rev-vdW-DF2 predicts that cubic Ge1 H6 Sr1 (Fm-3m) has an electron effective mass of 0.37 electron masses.
WC gives Mg2Cu4SiGeS6Se2 (Cm) (at 5 GPa) an electron effective mass of 0.25 electron masses.
GLLB-SC gives Ba2CdN2 (I4/mmm) (+0.5% uniaxial strain along [110]) (remark: doubtful) an electron effective mass of 0.66 electron masses.
HISS predicts that GeC (P3m1) (at 4 GPa) has an electron effective mass of 0.46 electron masses.
HSE06 gives tetragonal Cu6 Ta1 Te8 V1 (P-4m2) (+1% biaxial strain in the (110) plane) an electron effective mass of 1.61 electron masses.
LDA (VWN) predicts that rhombohedral Cl1 I1 P2 Sr4 (R-3m) has an electron effective mass of 0.45 electron masses.
rVV10 gives C7H4BrNSe (P21) an electron effective mass of 1.82 electron masses.
r²SCAN+rVV10 gives monoclinic C2 N4 O4 S3 (C2/c) (-1% biaxial strain in the (001) plane) an electron effective mass of 2.73 electron masses.
PBEsol gives orthorhombic Mg2 Pb3 S2 Se3 (Imm2) (-1.5% uniaxial strain along [100]) an electron effective mass of 0.24 electron masses.
r²SCAN+D3(BJ)-ATM predicts that monoclinic K2 Nb1 O6 Ta1 (Cm) (+2% uniaxial strain along [001]) (remark: doubtful) has an electron effective mass of 0.62 electron masses.
GLLB-SC predicts that trigonal Cd4 Mg4 S7 Se1 (P3m1) (on the lattice of Mg4Zn4S7Se) has an electron effective mass of 0.25 electron masses.
BEEF-vdW gives orthorhombic I4 K2 Pb1 (Imma) an electron effective mass of 0.29 electron masses.
AK13 predicts that beta-tin selenide (-3% biaxial strain in the (001) plane) has an electron effective mass of 0.20 electron masses.
r2SCAN predicts that orthorhombic K1 La1 O6 Zr2 (Amm2) has an electron effective mass of 0.73 electron masses.
GAM predicts that hexagonal C1 In2 N2 O2 (P6_3/mmc) has an electron effective mass of 0.40 electron masses.
r²SCAN+D3(BJ) gives tetragonal C1 Cl1 P1 (I4mm) (at 1.5 GPa) an electron effective mass of 0.85 electron masses.
r2SCAN gives HgAl4As4Se (R3m) an electron effective mass of 0.13 electron masses.
r2SCAN gives tetragonal Ga1 Hg2 Na1 S4 (I-42m) (+0.75% biaxial strain in the (001) plane) an electron effective mass of 0.15 electron masses.
r2SCAN predicts that orthorhombic Ag1 Sc1 Sr1 Te3 (Cmcm) has an electron effective mass of 0.68 electron masses.
PBEsol gives orthorhombic Mg1 Pb2 Se3 (Immm) (+3% biaxial strain in the (001) plane, other dimensions held) (remark: doubtful) an electron effective mass of 0.18 electron masses.
LDA predicts that triclinic C4H8N10O8 (P-1) (at 3 GPa) (remark: doubtful) has an electron effective mass of 3.43 electron masses.
HSE06 gives BaAl2O4 (P6322) (-2.4% biaxial strain in the (0001) plane) an electron effective mass of 0.45 electron masses.
HISS gives rhombohedral AgGaS2 (silver gallium sulfide) (R-3m) (+0.75% shear strain between [11-20] and [1-100]) (remark: doubtful) an electron effective mass of 0.33 electron masses.
PBEsol gives cubic Pb3 Po4 Sr1 (Pm-3m) an electron effective mass of 0.07 electron masses.
PBEsol predicts that Cs2PbTe2 (Ibam) (-1.2% biaxial strain in the (001) plane) (remark: doubtful) has an electron effective mass of 1.20 electron masses.
SCAN+rVV10 gives tetragonal ordered Cd0.4Mg0.6Te (I-4m2) an electron effective mass of 0.15 electron masses.
r2SCAN predicts that trigonal Cd1 Se3 Sn3 Te3 Zn2 (P31m) has an electron effective mass of 0.23 electron masses.
HSE06+D3 predicts that triclinic C6 F8 O4 (P-1) (remark: doubtful) has an electron effective mass of 5.02 electron masses.
r2SCAN predicts that trigonal Ag1 Cs1 F6 Ge1 (P312) has an electron effective mass of 0.63 electron masses.
TASK gives orthorhombic CH4N2O (P2_12_12) an electron effective mass of 3.57 electron masses.
AK13 predicts that orthorhombic Hg2 Se4 Te1 Zn3 (Imm2) has an electron effective mass of 0.13 electron masses.
PBEsol gives monoclinic ordered Sn0.5Si2.5N4 (Pm) (+6.75% shear strain between [010] and [001]) an electron effective mass of 0.50 electron masses.